Computed values

the aqueous cleavage of the Si-O bond of Si(OSi(OH)3)2F-OSi(OH)3 (a cluster model of SiO2) by HF2⁻, 3 further explicit waters, etchant at 1 mol/L, associative path
functional: ωB97M-V/SMD//B3LYP-D4
remark: this method missed its lab check
relative electronic energy of the product complex (separated reactants set to zero): -76.7 kJ mol⁻¹